compound	symmetry	system	method	result
trigonal Re4ThZr	P-3m1, No. 164	no spin	r²SCAN	density 15.95 g/cc; atomization energy per atom 7.19 eV/atom; density of states at the Fermi energy 0.858 per eV per atom
tetragonal InNaTe2	I4/mcm, No. 140	-	r²SCAN	density 5.14 g/cc; energy relative to the most stable decomposition products 9 meV/atom; atomization energy per atom 2.75 eV/atom